First-principles data

C6H6KNaO7 (P-1)
functional: r2SCAN+rVV10
rigidity modulus: 14.1 GPa
Young's modulus E: 35.6 GPa
Poisson ratio (ν): 0.26
ρ: 1.96 g/cm³
bulk modulus −V(∂P/∂V): 21.2 GPa
universal anisotropy: 4.7

tetragonal Ba2MnTe2F2 (P-4m2)
functional: r2SCAN+rVV10
rigidity modulus: 22.3 GPa
Young's modulus E: 57.3 GPa
Poisson ratio (ν): 0.29
ρ: 5.48 g/cm³
bulk modulus −V(∂P/∂V): 43.5 GPa
universal anisotropy: 1.2

rhombohedral Mg4Ag3Ge (R-3m)
functional: r2SCAN
rigidity modulus: 23.4 GPa
Young's modulus E: 62.8 GPa
Poisson ratio (ν): 0.34
ρ: 5.61 g/cm³
bulk modulus −V(∂P/∂V): 66.8 GPa
universal anisotropy: 3.4

Y2ScHfN4 (P2/m)
functional: r2SCAN
rigidity modulus: 155 GPa
Young's modulus E: 371 GPa
Poisson ratio (ν): 0.20
ρ: 7.36 g/cm³
bulk modulus −V(∂P/∂V): 206 GPa
universal anisotropy: 0.01

tetragonal Cr2As (P4/nmm)
functional: r2SCAN
rigidity modulus: 47.0 GPa
Young's modulus E: 119 GPa
Poisson ratio (ν): 0.26
ρ: 6.36 g/cm³
bulk modulus −V(∂P/∂V): 82.4 GPa
universal anisotropy: 0.11
experiment: density 7.04 g/cm³

tetragonal Hf3ZrAg2 (P4mm)
functional: r2SCAN
rigidity modulus: 53.3 GPa
Young's modulus E: 139 GPa
Poisson ratio (ν): 0.30
ρ: 11.3 g/cm³
bulk modulus −V(∂P/∂V): 117 GPa
universal anisotropy: 0.73

rhombohedral YCu8In3 (R3m)
functional: r2SCAN
rigidity modulus: 52.0 GPa
Young's modulus E: 136 GPa
Poisson ratio (ν): 0.30
ρ: 8.64 g/cm³
bulk modulus −V(∂P/∂V): 116 GPa
universal anisotropy: 0.10

cubic CuCo4InSe8 (F-43m)
functional: r2SCAN
rigidity modulus: 43.8 GPa
Young's modulus E: 113 GPa
Poisson ratio (ν): 0.30
ρ: 6.52 g/cm³
bulk modulus −V(∂P/∂V): 92.8 GPa
universal anisotropy: 0.25

CaIr2GaSi (P4/nmm)
functional: r2SCAN
rigidity modulus: 58.7 GPa
Young's modulus E: 156 GPa
Poisson ratio (ν): 0.33
ρ: 10.1 g/cm³
bulk modulus −V(∂P/∂V): 157 GPa
universal anisotropy: 0.17

orthorhombic Ta3W (Cmmm)
functional: r2SCAN
rigidity modulus: 66.0 GPa
Young's modulus E: 180 GPa
Poisson ratio (ν): 0.37
ρ: 17.3 g/cm³
bulk modulus −V(∂P/∂V): 224 GPa
universal anisotropy: 0.03

BaTm2CuO5 (Pnma)
functional: r2SCAN
rigidity modulus: 77.9 GPa
Young's modulus E: 198 GPa
Poisson ratio (ν): 0.27
ρ: 8.69 g/cm³
bulk modulus −V(∂P/∂V): 141 GPa
universal anisotropy: 0.41

orthorhombic CaTe2O5 (Pbcn)
functional: r2SCAN
rigidity modulus: 21.1 GPa
Young's modulus E: 54.8 GPa
Poisson ratio (ν): 0.30
ρ: 4.46 g/cm³
bulk modulus −V(∂P/∂V): 44.5 GPa
universal anisotropy: 1.3